Simulation summary

[r2SCAN+U] Fe₅WP₆O₂₄ (space group #1): heat of formation = -2.2 eV atom⁻¹
[DFT (r2SCAN)] Ni₅Sr₂Ge₄ (space group #12): number of 3d electrons per nickel atom in filled states = 8.9, Ni 3d-band center vs. E_F (occupied states) = -2.11 eV, number of 4s electrons per germanium atom in filled states = 1.6, Ge 4s-band center vs. E_F (occupied states) = -8.98 eV, number of 4p electrons per germanium atom in filled states = 3.3, Ge 4p-band center vs. E_F (occupied states) = -3.19 eV
[hybrid DFT (HSE06)] LiCuNp2O2Te2 (space group P-4m2): calculated E_g^dir = 2.40 eV
[DFT (r2SCAN)] Pd₅B (space group #14): intraband plasma frequency = 4.82 eV, Fermi velocity v_F (rms) = 6.49 ×10⁵ m/s, product of resistivity and mean free path = 14.4 ×10⁻¹⁶ Ω m², lowest free-carrier plasma energy = 4.59 eV, largest principal value of ω_p = 5.03 eV, resistivity–mean free path product along the best axis = 13.4 ×10⁻¹⁶ Ω m²
[DFT (r2SCAN)] AlRu₃La₂ (space group #194): interband contribution to ε_2 at 3 eV = 17, interband contribution to ε_2 at 5 eV = 8.7
[DFT (r2SCAN)] MnFeAlS4 (space group P4122): average spin moment m_s per Mn site including the moments it induces = 4.59 μB, average spin moment m_s per Fe site including the moments it induces = 4.59 μB
[r2SCAN + SOC] Rb4Zr3Te16 (space group C2/c): valence-band spin splitting = 0.00 meV, α (VB spin splitting) = 0.00 eV Å, spin splitting of the conduction band = 0.00 meV, k-linear conduction-band spin-splitting coefficient = 0.00 eV Å
[DFT (r2SCAN)] AlCoHf (space group #189): ⟨q_Bader⟩(Hf) = 1.42 e, ⟨q_Bader⟩(Co) = -2.46 e, ⟨q_Bader⟩(Al) = 1.04 e